Computed values

Task: estimate the HISS result for H interstitial in amorphous In-Ga-Mg-O (In:Ga:Mg = 1:1:1) (remark: a learned potential made the glass; not checked against measurements; some of its traps are shallow in r2SCAN, and may ionise in a larger cell).
Answer: standard deviation over sites of the transition level (+1/-1) 0.19 eV and standard deviation over sites of the transition level (+1/-1, after any downhill hop at each charge) 0.18 eV

Task: estimate the DFT-HSE06 result for H interstitial in amorphous In-Ga-Zn-O (In:Ga:Zn = 5:1:3) (remark: a learned potential made the glass; not checked against measurements; the RPA puts such levels lower in energy; some of its traps are shallow in r2SCAN, and may ionise in a larger cell).
Answer: standard deviation over sites of the transition level (+1/-1) 0.17 eV